Relaxed structures from a DFT study of the gas-phase abstraction Pt(CH3)2(cod) + O → Pt(cyclo[CH2CH2CHCHCH2CHCHCH])(CH3)2 + OH; cod: 1,5-cyclooctadiene

They can include metastable forms and fragments. Learned potentials proposed many of the starting structures.

The products' complex (10 C, 18 H, 1 O and 1 Pt atoms, triplet), relaxed in ωB97X-D3(BJ):
30
pbc="F F F"
Pt -0.005 0.538 -0.72
C 1.329 0.906 -2.229
H 2.361 0.816 -1.852
H 1.199 1.911 -2.656
H 1.182 0.171 -3.039
C -1.355 1.608 -1.819
H -1.436 1.2 -2.84
H -2.352 1.578 -1.348
H -1.042 2.661 -1.886
C -1.622 -0.633 0.445
H -2.483 -0.576 -0.228
C -1.379 0.487 1.246
H -2.049 1.345 1.135
C -0.38 0.599 2.251
H -0.407 1.479 2.896
H 0.927 2.909 -0.436
C 0.88 -0.226 2.226
H 0.72 -1.231 2.654
H 1.625 0.26 2.871
C 1.483 -0.353 0.83
H 2.347 0.29 0.643
C 1.195 -1.314 -0.109
H 1.897 -1.419 -0.943
C 0.172 -2.424 0.01
H 0.636 -3.305 0.489
H -0.093 -2.737 -1.012
C -1.109 -2.028 0.764
H -0.958 -2.113 1.85
H -1.898 -2.754 0.514
O 0.616 2.355 0.292
